Computed values

amorphous In-Zn mixed oxide with a molar In-to-Zn ratio of 5:1, defect-free; r2SCAN ΔSCF (remark: such values missed their lab check; a learned potential made the glass); highest value over 7 quenched samples of the change in the mean O 1s less Zn 2p binding-energy difference relative to crystalline ZnO: -0.41 eV; between-sample variability (1 s.d.) of the shift in the mean O 1s binding energy referenced to Zn 2p, for 7 quenched samples: 0.07 eV